Calculated properties

Q: What does r2SCAN give for Ru on the Sr site (Ru_Sr) in cubic SrTiO₃ (#221)?
A: The nearest-neighbour distance d_NN of Ru (neighbour: O), charge -2 is 2.10 Å and the ruthenium displacement from the lattice site in the -2 charge state is 1.65 Å.

Q: What does r2SCAN+rVV10 give for the reaction Mo(cht)(CO)2* + H2 → MoH(cht)(CO)2* + H* (with that H on an atom that held the fragment) on amorphous Si₃N₄ (4.3 NH₂/nm², 4.3 NH/nm²) after the reaction Mo(cht)(CO)₃ → Mo(cht)(CO)₂* + CO (1.16 nm² periodic slab model) (remark: not checked against measurements; a lower path may exist; its edge-sharing tetrahedra may be unusually reactive; one patch of a glass that a learned potential made; the adsorbed and transition states count from slightly different forms of the surface; the reference surface relaxed to a lower form; the slab has a lower form)?
A: The E_TS − E_IS, with the adsorbed state as initial state (IS) is 1.03 eV.

Q: What does transition-state theory on r2SCAN+rVV10 give for the reaction [CH3O3S]* + HfCl4 → Cl* + [CH3O3S]HfCl3* at a full inhibitor layer of methanesulfonic acid (bound by MeSO3H + OH* → CH3SO3* + H2O; 4.2 per nm²) on amorphous HfO₂ with 6.7 OH/nm² (at a gas pressure of 10 Pa, in a 1.19 nm² simulation cell) (remark: not checked against measurements; from a constrained structure, not a true saddle; one patch of a glass that a learned potential made; the constraint may raise the top; with estimated vibrations)?
A: The log10(A / s⁻¹) for the reaction from the adsorbed state at 250 °C is 13.1.

Q: What does PBE0-D3(BJ) give for the gas-phase reaction ZrCl3(NMe2) → ZrCl3 + NMe2 (remark: not checked against measurements)?
A: The ΔH_diss(298 K) of the bond is 366.2 kJ/mol and the reaction entropy at 298 K and 1 bar is 176 J/(mol K).

Q: What does RPBE//rev-vdW-DF2 give for WO₂F₂(ads) → WOF₂(ads) + O(ads) on Si-terminated tetragonal WSi₂(112)?
A: The activation barrier relative to the adsorbed reactant is 1.38 eV and the energy of the activated complex relative to the reactant in the gas phase is -0.42 eV.

Task: estimate the transition-state theory on r2SCAN+rVV10 result for the reaction [C2H3O2]* + MoF6 → F* + [C2H3O2]MoF5* at a full inhibitor layer of acetic acid (bound by AcOH + OH* → C2H3O2* + H2O; 5.4 per nm²) on amorphous Al₂O₃ with 7.2 OH/nm² (at a gas pressure of 10 Pa, in a 1.11 nm² simulation cell) (remark: not checked against measurements; from a constrained structure, not a true saddle; one patch of a glass that a learned potential made; other bonds change too; the constraint may raise the top; the product can fall back, so it assumes a further step that takes 1 s; the reference layer relaxed to a lower form; the slab has a lower form; with estimated vibrations).
Answer: log10(r_net / s⁻¹) per site at 250 °C, competing reactions neglected -26.1, log10(r_net / s⁻¹) per site at 400 °C, competing reactions neglected -23.4 and log10(r_net / s⁻¹) per site at 550 °C, competing reactions neglected -21.8

Q: What does RPBE//rev-vdW-DF2 give for the reaction Ru(EtCp)2* + O* → Ru(EtCp)* + cyclo[C(CH2CH3)(O)CHCHCHCH]* on Ru(0001) precovered with 5.0 O per nm² (1.59 nm² cell) (remark: the clean surface's value is doubtful; DFT didn't follow the whole path; the clean surface's cell may differ in width; it binds differently on the clean surface)?
A: The change in transition-state energy from the clean surface, with both energies relative to the gas is 1.98 eV.

Q: What does RPBE give for an isolated Rh adatom on Rh(111) with in-surface Sb at a concentration of 1/4 ML (remark: the same calculation in r2SCAN+rVV10 missed its lab check on metal adatoms; the added element's arrangement is assumed)?
A: The adatom binding energy relative to the free atom (negative = bound) is -3.352 eV.

Task: estimate the r2SCAN+rVV10 result for the etch step (*CH2)SiF2(CH3) + HF(g) + NH3(g) → *CH3 + NH3(g) + SiF3(CH3)(g) (HF breaking the last Si-C back bond, with NH3 as the proton's relay) on hydroxylated α-cristobalite SiO₂(101) (4.9 OH/nm², single silanols) (lateral cell size: 1.63 nm²).
Answer: C–H distance of the newly created bond at the product geometry 1.09 Å

Task: estimate the r2SCAN ΔSCF on r2SCAN+rVV10 geometries result for an O atom (bonded to H and C) of intact adsorbed acetic acid on bare GaAs(110) (coverage 0.74 per nm²) (remark: its lab check passed, but had no case like this; less sure, as electrons probably drifted into a level that the hole pulls down).
Answer: E_B(O 1s) (adsorbate-free surface E_vac = 0, calibrated to one experimental line) 538.98 eV

Task: estimate the harmonic transition-state theory on r2SCAN+rVV10//rev-vdW-DF2 result for the decomposition of adsorbed SiI₃OH to adsorbed SiI₂OH and adsorbed I on the silicon-terminated (10-11) face of hexagonal MoSi₂ (remark: the same calculation in rev-vdW-DF2 missed its lab check on barriers; the surface itself rearranges).
Answer: log10 of the reverse reaction rate per site in s⁻¹ at unit coverages and 300 °C -7.9

Q: What does r2SCAN give for an In atom (neighbours O at 2.09, 2.12, 2.14, 2.25, 2.31 and 2.40 Å; nearest metal Zn at 2.99 Å; 2.75 Å from the defect) at interstitial H (charge 0; as H on metal; nearest metals Zn at 1.7 Å, Zn at 1.9 Å, In at 2.7 Å, Ga at 2.9 Å and Ga at 3.1 Å) in amorphous phase of InGaZnO₄ (270 K/ps quench) (remark: a learned potential made the glass; the structure isn't a minimum in HSE06; this method's Ga and In couplings were 30 to 70% too small in two measured radicals; the isotropic part lacks core polarization; this form is never the stable one in HSE06)?
A: The a_iso(¹¹⁵In) is -56.2 MHz, the principal ¹¹⁵In hyperfine coupling constant of least magnitude is -54.9 MHz, the ¹¹⁵In hyperfine interaction along the principal axis of second-strongest coupling is -56.5 MHz and the principal ¹¹⁵In hyperfine coupling constant of greatest magnitude is -57.3 MHz.

Q: What does r2SCAN give for the Al vacancy on Al/Cu-terminated D513 Cu2Al3(10-10) (ideal cut, lowest-energy termination) (remark: not checked against measurements; its lowest form is Cu vacancy plus Cu on Al's site; a lower form of the defect may exist; this ideal face wouldn't be stable in equilibrium)?
A: The jump attempt frequency along [010] in Vineyard's harmonic transition state theory is 60 THz and the imaginary frequency of the transition state for diffusion along [010] (absolute value) is 2.9 THz.

Q: What does r2SCAN give for F on O's site in amorphous In-Zn oxide (In:Zn = 1:1) (Fermi level at the conduction band minimum, against ½F2 and ½O2) (remark: a learned potential made the glass; not checked against measurements; the sites that gave a value needn't be typical; some sites trap no further electrons; some of its traps are shallow in r2SCAN, and may ionise in a larger cell)?
A: The standard deviation of the formation energy over sites, charge state -1 is 1.12 eV.

Q: What does PBE0-D3(BJ)//ωB97X-D3(BJ) give for the gas-phase dissociative electron attachment e⁻ + RuCpMe(CO)2 → RuCpMe(CO)⁻ + CO (remark: not checked against measurements)?
A: The thermochemical threshold E_th(0 K) is 0.93 eV.

Q: What does RPBE//r2SCAN+rVV10 give for the reaction SiH2(g) + H* → SiH3* (insertion in a surface bond) at a surface Ge atom next to Si on H-passivated Si(001)-(2×1) (2.36 nm² simulation cell) (remark: not checked against measurements; a structure isn't fully relaxed)?
A: The E_rxn (product vs. separated reactants) is -2.59 eV.